Simulation summary

Q: What does PBE give for body-centered cubic lead?
A: The D(E) averaged from about 0.2 eV below to about 0.2 eV above EF is 0.606 states/eV per atom and the average electron speed at the Fermi level is 12.72 10⁵ m/s.

Q: What does PBEsol give for Li6CSe in P-6m2 (at 6 GPa)?
A: The volume is 11.5 Å3/atom.

Task: estimate the LAK result for orthorhombic RuFe in Cmmm, orthorhombic.
Answer: total magnetic moment per atom 2.16 μ_B/atom

Q: What does PBEsol give for tetragonal ordered Ge₀.₅Si₀.₅O₂ in I4̄, tetragonal?
A: The elastic tensor component C33 is 63.25 GPa, the elastic tensor component C44 is 21.26 GPa, the Voigt-Reuss-Hill Poisson ratio ν_VRH is 0.158, the isotropic aggregate VP is 4.392 km/s, the transverse sound velocity vt of the polycrystalline aggregate is 2.800 km/s and the Debye temperature ΘD from the average sound velocity is 367.7 K.

Q: What does PBE give for orthorhombic niobium pentoxide in Cmmm, orthorhombic?
A: The ΔEf is -2.69 eV per atom.
In the lab, Nb2O5 (phase not stated) shows a formation enthalpy of -454 kcal/mol (298 K).

Q: What does PBEsol give for hexagonal close-packed lithium (remark: doubtful)?
A: The Voigt-Reuss-Hill Poisson ratio ν_VRH is 0.353, the transverse sound velocity vt of the polycrystalline aggregate is 2.794 km/s and the Debye temperature ΘD from the average sound velocity is 344.4 K.
When Li (P63/mmc) is measured, the Debye temperature is 355 K (hcp, calorimetric, low-temperature limit). When Li (Im-3m) is measured, the transverse speed of sound is 2820 m/s (at 12 MHz). When Li (bcc, Im-3m) is measured, the Poisson's ratio is 0.362 (298 K, annealed).

Task: estimate the SevenNet-l3i5+D3(BJ) (machine-learned potential) result for CsCl-type cesium auride (-1.2% uniaxial strain along [001]) (remark: without LO-TO splitting).
Answer: highest phonon wavenumber at q = 0 (without LO–TO splitting) 60 cm-1

Task: estimate the r2SCAN result for moganite (silica) (+1% uniaxial strain along [001]).
Answer: d_max from Si to its first coordination shell 1.622 Å and ⟨ε⊥⟩ -0.071 %

Task: estimate the PBEsol result for NaCaP in P-62m.
Answer: volume 22.2 Å3/atom

Q: What does PBE give for trigonal GaAl₂SbAs₂ in P3m1, trigonal?
A: The ΔEf is -0.30 eV per atom.

Q: What does PBE give for cubic KInSn in F4̄3m, cubic (remark: without LO-TO splitting)?
A: The highest phonon wavenumber at q = 0 (without LO–TO splitting) is 156 cm-1.

Task: estimate the PBE+D3(BJ) result for rhombohedral ordered GaSe₀.₅S₀.₅ in R3m, rhombohedral.
Answer: ρ_calc 4.487 g/cm3, average nearest-neighbor distance 2.419 Å, lattice parameter a 3.696 Å and average distance from the Ga site to its 4 nearest neighbors 2.429 Å